DFT results

Calculations on ordered Cs0.5K0.25Rb0.25Mg0.5Cd0.5Sb (Fmm2) (+2.4% uniaxial strain along [100]) with LAK yield a hole eff. mass (directional harmonic avg.) of 0.408 m0.
Calculations on C7H7NO2S4 (P21/c) with revM06 yield a calculated electronic band gap of 3.86 eV.